With mBJ, we obtain for Sc2Se2Te in Immm (-0.5% biaxial strain in the (001) plane) an average electron effective mass of 0.75 m_e.
With DFT-r2SCAN, we obtain for MnH12TeO9 in R3 (at 3 GPa) an average electron effective mass of 1.52 m_e.
With DFT-r2SCAN, we obtain for HfGeN2O in Cc (-0.5% biaxial strain in the (001) plane) an average electron effective mass of 0.60 m_e.
With DFT-PBEsol, we obtain for Mg2V2O7 in P-1 (-1.5% biaxial strain in the (001) plane) an average electron effective mass of 5.27 m_e.
With DFT (LDA), we obtain for a nanosheet of tin monosulfide (SnS) (remark: doubtful) an average electron effective mass of 0.15 m_e.
With SCAN+rVV10, we obtain for BiScS3 in R3c (+2% biaxial strain in the (0001) plane, other dimensions held) (remark: doubtful) an average electron effective mass of 0.66 m_e.
With AM05, we obtain for AlY3O6 in R3 (at 9 GPa) an average electron effective mass of 0.67 m_e.
With DFT (LDA), we obtain for InZnSbTe in R3m (remark: doubtful: the gap is so narrow that the bands may be inverted) an average electron effective mass of 0.03 m_e.
With r2SCAN+D3(BJ)-ATM, we obtain for C18H18Br2N2O2 in P-1 (remark: doubtful) an average electron effective mass of 2.54 m_e.
With DFT-r2SCAN, we obtain for ordered Cs0.25Rb0.25K0.5SrBi in I4mm (+1.6% biaxial strain in the (001) plane, other dimensions held) an average electron effective mass of 0.19 m_e.
With SCAN, we obtain for Al3B2As5 in I-4m2 an average electron effective mass of 0.35 m_e.
Calculations on C32H30O8S2 in P-1 with rev-vdW-DF2 (remark: doubtful: the k-points may have missed a band edge, or a crossing of bands) yield an average electron effective mass of 4.18 m_e.
With mBJ, we obtain for PbTlGeO3F in P-6m2 an average electron effective mass of 1.15 m_e.
With r2SCAN-L, we obtain for anticotunnite lithium oxide (+0.75% uniaxial strain along [001]) (remark: doubtful: the differences between the cells may be largely numerical noise or rounding) an average electron effective mass of 0.81 m_e.
With PBEsol+D3(BJ), we obtain for SrMg2P2O8 in P-3 an average electron effective mass of 0.50 m_e.
Calculations on ordered Ga0.6Al0.4P0.8As0.2 in R3m (+1% biaxial strain in the (0001) plane) with DFT-PBEsol yield an average electron effective mass of 0.35 m_e.
With DFT-PBEsol, we obtain for BaSrGeS4 in P21/m (-1.6% uniaxial strain along [100]) (remark: doubtful) an average electron effective mass of 0.74 m_e.
With DFT-r2SCAN, we obtain for Al6Pb4O12Te in I-43m an average electron effective mass of 0.75 m_e.
Calculations on TiHf2S5Se in Cm with TM (remark: doubtful) yield an average electron effective mass of 0.61 m_e.
With r2SCAN+D3(BJ)-ATM, we obtain for C7H8O2Te in P-1 (at 1 GPa) an average electron effective mass of 1.99 m_e.
Calculations on ordered AlP0.4As0.2Sb0.4 in Imm2 with DFT-r2SCAN yield an average electron effective mass of 0.27 m_e.
With r2SCAN+D3(BJ), we obtain for C5H5NO3S in P21/c (at 1.5 GPa) an average electron effective mass of 1.90 m_e.
With DFT-r2SCAN, we obtain for In4CdP4S in R3m (+2% biaxial strain in the (0001) plane, other dimensions held) an average electron effective mass of 0.07 m_e.
Calculations on Cs4RhO4 in C2/m with N12 (remark: doubtful) yield an average electron effective mass of 3.20 m_e.